Crystal & System & Functional & Remark & Migration barrier of the Rh self-interstitial (along [-101]) [eV] & Migration barrier of the Rh self-interstitial (along [1-21]) [eV] \\
\hline
Rh self-diffusion along the coincidence interface of Rh(111) with bcc Ta(110) & matched at 6:5 surface cells, rotated by 19.5°, Ta strained by -0.4% and -2.4% & r2SCAN & this method missed its lab check; an idealized interface; metastable, as the host can rebuild around the defect; the defect probably lies lower away from the interface & 0.71 & 0.71 \\